Computed values

crystal, symmetry, case, functional, result
GePt8, P-31m, -, DFT-r2SCAN, total magnetic moment per atom 0.00 Bohr magnetons per atom
BaIn4Ir(001) surface, Pmma, -, DFT-r2SCAN, workfunction 2.73 eV
GaO6Pr2Sc, P2_1/c, -, DFT-r2SCAN, compression modulus 179 GPa
AuPdSi, P-62m, -, r2SCAN+rVV10, atomic volume 15.2 Å³ per atom
AlBeGaO4, Pnma, -, DD-RSH-CAM with spin-orbit coupling, calculated VBM–CBM gap 8.34 eV
AlAs3Ga2, I-4m2, -, r2SCAN+rVV10, atomic volume 22.6 Å³ per atom
Co2Sn3, C2/c, -, DFT-r2SCAN, mass per unit volume 8.29 g/cm³; decomposition energy (negative if stable) 138 meV/atom; energy of cohesion 3.71 eV atom⁻¹; DOS(EF) 0.33 per eV per atom
Ca2Ge3Th2(100) surface, I2_13, another cut, DFT-r2SCAN, surface energy σ 1.08 J/m^2
AsInO6Si, P312, -, DFT-r2SCAN, total magnetic moment per atom 0.00 Bohr magnetons per atom
S8Ta3W, Cm, -, r2SCAN+rVV10, barrier height for layer gliding 1.71 meV/Å²; energy barrier for interlayer sliding at the more resistant gap if two exist 1.71 meV/Å²
CsLa3SnTe3, P2/m, -, r2SCAN+rVV10, mass per unit volume 5.64 g/cm³; decomposition energy (negative if stable) 21 meV/atom; energy of cohesion 4.63 eV atom⁻¹; DOS(EF) 0.12 per eV per atom
CdLiNaTe2, Cmc2_1, -, r2SCAN+rVV10, shear modulus 10 GPa; Young's modulus of elasticity 28 GPa